[Boltzmann equation in PET-MAD, on a structure that the potential relaxed and DFT didn't] La4AsO4I in P4/mmm, temperature: 300: coherence fraction κC/κL at 300 K (MLIP, BTE) = 2 %, fraction of the scattering of heat-carrying phonons arising from four-phonon (4ph) processes at 300 K in a Boltzmann transport calculation with a machine learning interatomic potential (MLIP) = 11 %, phonon mean free path at 50% cumulative lattice thermal conductivity at 300 K (BTE, machine-learning potential) = 23.4 nm
[r2SCAN+rVV10] BaTiS3 in P63mc: enthalpy of formation = -1.97 eV/atom